Calculated properties

[RPBE//rev-vdW-DF2] CH₃C(C)CHCC_ads on ruthenium (0001) (remark: the same calculation in rev-vdW-DF2 missed its lab check): formation energy relative to CH₄(g) and H₂(g) = 7.53 eV
[HISS] O interstitial defect in amorphous InGaZnO₄, cooling rate = 3 K/ps, at a site where it rests at charge 0 as a peroxide ion, with O bonded to Ga at 1.98 Å, In at 2.39 Å, In at 2.48 Å, and O bonded to Zn at 2.09 Å, Zn at 2.12 Å, Ga at 2.13 Å, Fermi level at the conduction band minimum, against ½O2 (remark: a learned potential made the glass; not checked against measurements, and a related check on crystals missed; a single hole may be bound too weakly; one site in one model): E_f (q = -1) = 0.25 eV
[RPBE//rev-vdW-DF2] atomic H adsorbed on Mo(110) precovered with 6.2 Br per nm², 1.12 nm² cell (remark: the same calculation in rev-vdW-DF2 missed its lab check on clean surfaces): ΔE_form, H₂(g) reference = -0.48 eV, ΔΔE_ads vs. clean surface (positive = weaker binding) = 0.10 eV
[rev-vdW-DF2] PF_ads on rhodium (211) (remark: this method missed its lab check): E_form (ref. HF(g), PH₃(g), H₂(g)) = -3.35 eV
[RPBE//rev-vdW-DF2] SiHOC(CH3)(CHC(CH3)(O)) adsorbed on Ni/Si-terminated NiSi(111) (remark: the same calculation in rev-vdW-DF2 missed its lab check): formation energy ΔEf with respect to gaseous CH₄, H₂O, SiH₄ and H₂ = 5.28 eV
[r²SCAN+rVV10//rev-vdW-DF2] Ir(CH₃C(O)CC(CH₃)O)(CO)₂ adsorbate on the Ir(111) slab (remark: the same calculation in rev-vdW-DF2 missed its lab check): reaction energy to form it from solid iridium and gaseous CH₄, H₂O and H₂ = 7.74 eV